Calculated properties

Q: What does LDA give for a film with its surfaces parallel to the (112̄0) planes of CsRbI₂ (~11 Å thick ({110} of the parent cubic lattice))?
A: The E_vac − E_VBM is 5.4 eV.

Q: What does PBE+D3 give for the (11-20) surface of Cd2AsCl (space group P3m1) (8.8 Å film)?
A: The E_vac − E_VBM is 5.1 eV.

Task: estimate the HSE06 result for the (100) surface of GaAl4As5 (space group I-4) (4.5 Å film) (remark: doubtful: the step to a band edge, which was taken from another method's bands, may not hold here).
Answer: E_vac − E_VBM 5.0 eV

Q: What does LDA give for the (112̄0) surface of CdSnSb₂ (space group #160) (9.4-Å-thick slab)?
A: The E_vac − E_VBM is 4.6 eV.

Q: What does PBEsol give for the (010) surface of La₂FeO₂S₂ (space group #12) (3.9-Å-thick slab)?
A: The E_vac − E_VBM is 3.1 eV.

Task: estimate the rev-vdW-DF2 result for a nanosheet of hexagonal H₂CdO₂ (1-layer).
Answer: E_vac − E_VBM 4.6 eV

Q: What does rev-vdW-DF2 give for a nanosheet of MoSeTe (space group #164) (2-layer)?
A: The E_vac − E_VBM is 4.4 eV.

Task: estimate the optB88-vdW result for the (001) surface of orthorhombic CaCl2 (space group Pnnm) (8.2 Å film).
Answer: E_vac − E_VBM 7.2 eV